{"compound": "a-InGaZnO4 at a low density of 4.75 g/cm³", "system": "O atom (neighbours Ga at 1.83 Å (which has 4 O), Zn at 2.00 Å (4 O), In at 2.08 Å (5 O)), defect-free, melt-quenched sample 1", "method": "LAK ΔSCF on r2SCAN geometries", "remark": "not checked against measurements; a learned potential made the glass", "O 1s core-level binding energy shift relative to the O average in the defect-free film [eV]": -0.37}
{"compound": "hexagonal ZnO", "space_group": "P6_3mc", "system": "substitutional Na on the Zn site at the (11-20) prismatic stacking fault, shift vector 1/2[1-101], supercell charge -1", "method": "r2SCAN", "remark": "not checked against measurements", "ΔE_seg (site adjacent to the fault plane, nearest position, negative = segregation favored) [eV]": -0.156}
{"compound": "wurtzite GaN", "space_group": "P63mc", "system": "S on N's site next to a vacancy of N, charge 0, atom: S with 4 Ga at 2.26 to 2.40 Å, part of the defect", "method": "r2SCAN", "ground-state Bader charge of S [e]": -1.02}
{"compound": "AsGaIn≡As• defect near the interface of Al2O3 on As-ended In0.5Ga0.5As(001)", "system": "1.4 Å into the In0.5Ga0.5As from interface 2, the lower As-terminated (001) face of In0.5Ga0.5As against Al2O3, total charge 0, reaction: As-H → bare As + H on a nearby anion", "method": "HISS", "remark": "one path at one site in one model; not checked against measurements", "activation energy of the forward reaction [eV]": 0.77, "activation energy for the reverse reaction, Ea,r [eV]": 0.20, "reaction energy, ΔE [eV]": 0.56}
{"compound": "cubic Si", "space_group": "Fd-3m", "system": "decohesion at a (111) layer of aluminum atoms substituting for silicon, 1 Al per 4 primitive in-plane unit cells (planar density 1.95 × 10¹⁴ cm⁻²), electrically neutral cell, fracture plane between layers initially 2.36 Å apart", "method": "r2SCAN", "largest magnetic moment on any atom after rigid separation by 2.2 Å [μB]": 0.24, "maximum local magnetic moment at large rigid separation [μB]": 0.26}
{"compound": "α-Al2O3(0001), hydroxylated, 15.3 bridging OH groups/nm²", "system": "reaction O-AlMe2* + O3 → O-AlMe(CH2-OOOH)* (oxidant's insertion; following O-H* + AlMe3 → O-AlMe2* + CH4; the grafted Al is bonded to one O and one OH of the surface), 1.37 nm² supercell", "method": "transition-state theory on rev-vdW-DF2//r2SCAN+rVV10", "remark": "not checked against measurements; a higher saddle may lie on the way; an electron probably moves on adsorption; its electronic state is in doubt; one determinant describes ozone poorly; the surface has already gained unpaired spins", "log10(k/s⁻¹) from the adsorbed state at 100 °C": 1.1, "log10(k/s⁻¹) from the adsorbed state at 200 °C": 3.5, "log10(k/s⁻¹) from the adsorbed state at 300 °C": 5.1, "log10(k/s⁻¹) from the adsorbed state at 400 °C": 6.2}
{"compound": "surface reaction Al(CH3CH(CH2)CH3)2(ads) → Al(CH3CH(CH2)CH3)(ads) + CH3CH(CH2)CH3(ads) on NiAl(110) with Al/Ni termination", "method": "rev-vdW-DF2", "remark": "the saddle has no imaginary mode on a rigid slab", "TS Al···C distance (bond cleavage) [angstrom]": 3.13, "Q_ads^TS (Bader, net) [e]": 0.18, "E_ZPE(TS) − E_ZPE(IS) [eV]": -0.01}
{"compound": "a-In–Ga–Zn–O with cation ratio In:Ga:Zn = 2:2:1", "system": "Ga atom (bonded to 4 O; 2.92 Å from the defect) at interstitial H (charge -1; as a hydroxyl; nearest metals Ga at 2.3 Å, In at 2.7 Å, Ga at 2.9 Å, In at 2.9 Å and Ga at 2.9 Å)", "method": "HSE06 on r2SCAN geometries", "remark": "such values missed their lab check; a learned potential made the glass; metals trap two of the electrons, and in HSE06 such forms are almost never as stable as charge +1", "NQCC C_Q for Ga-71 [MHz]": 13.1}
{"compound": "bare W(110)", "system": "reaction Mo(NtBu)2(NMe2)2 → Mo(NtBu)2(NMe2)* + NMe2* (Mo(NtBu)2(NMe2)2 = bis(tert-butylimido)bis(dimethylamido)molybdenum) at a full inhibitor layer of (dimethylamino)trimethylsilane (bound by SiMe3(NMe2) → SiC5H14N* + ½ H2; 2.0 per nm²), less one molecule per cell,, 1.48 nm² cell, gas at 10 Pa", "method": "transition-state theory on optB88-vdW//r2SCAN+rVV10", "remark": "not checked against measurements; an unconfirmed saddle; the inhibitors move aside, over an unknown barrier; with estimated vibrations", "activation energy for reaction out of the adsorbed state from the Arrhenius equation at 250 °C [eV]": 0.38, "log10 of the surface reaction rate constant relative to the adsorbed state, k in s⁻¹, T = 250 °C": 9.5, "lg(k_rev/s⁻¹), T = 250 °C": 9.0, "log10(r_fwd / s⁻¹) per site at 250 °C, reverse reaction neglected": 4.1}
{"compound": "reaction Si3H8* + Cl* → SiH3SiH2SiH2* + HCl* on Si-terminated C54-TiSi2(111) precovered with 10.3 Cl per nm²", "system": "supercell area of 1.36 nm²", "method": "harmonic transition-state theory on r2SCAN+rVV10//rev-vdW-DF2", "remark": "the same calculation in rev-vdW-DF2 missed its lab check on clean surfaces' barriers; the surface itself rearranges; the layer rearranges into a lower form than its reference; an adsorbed state may be short-lived; it may split as it lands; the layer has a lower arrangement that the search missed; the barrier may be too high, as the path starts above the reactants' lowest state; may include a further rebuilding of the surface", "log₁₀(k1/s⁻¹), forward step, per site with θ = 1 for each adsorbed reactant, T = 200 °C": -24.4, "log₁₀(k1/s⁻¹), forward step, per site with θ = 1 for each adsorbed reactant, T = 300 °C": -18.3, "log₁₀(k1/s⁻¹), forward step, per site with θ = 1 for each adsorbed reactant, T = 400 °C": -14.0}
{"compound": "the reaction MoF5* → MoF4* + F* on Si-terminated hexagonal MoSi2(10-11)", "method": "harmonic transition-state theory on r2SCAN+rVV10//rev-vdW-DF2", "remark": "the same calculation in rev-vdW-DF2 missed its lab check on barriers; the surface itself rearranges; it probably has a faster way to split; further bonds break past the saddle", "log10 of the forward rate constant in s⁻¹ at 200 °C": 9.9, "log10 of the forward rate constant in s⁻¹ at 300 °C": 10.4, "log10 of the forward rate constant in s⁻¹ at 400 °C": 10.8, "log10 of the site-normalized backward rate constant in s⁻¹ at unit coverages, 300 °C": 7.1, "log10 of the reactive sticking coefficient at 300 °C": 0.0}
{"compound": "Ga-doped Si (Fd-3m, 3.12 at.% substitutional Ga, 1.5×10²¹ cm⁻³)", "system": "neutral dopants arranged periodically, fixed undoped r2SCAN cell, without spin-orbit interaction", "method": "r2SCAN", "remark": "not checked against measurements", "rigid-band EV − EF of the undoped host at the same hole density [eV]": 0.396, "rigid-band DOS at EF of the host at the same p-type carrier concentration [per eV per cm³]": 6.3e+21}